Computed values

crystal & symmetry & case & theory & result \\
\hline
orthorhombic Ba$_{6}$AuScHf$_{2}$Ti$_{2}$O$_{18}$ & Immm & - & r²SCAN & modulus of rigidity 98 GPa; E-modulus 245 GPa \\
triclinic MnWSiS$_{6}$ & P1 & - & r2SCAN+rVV10 & net magnetization 0.0 μ_B/atom \\
orthorhombic NiTiTe$_{2}$ (nickel titanium telluride) & Pmna & - & r2SCAN+rVV10 & formation energy from the elements -0.7 eV/atom \\
AgSbSe & P21/c & (11-1) surface & r2SCAN+rVV10 & surface energy γ 0.3 J/m^2 \\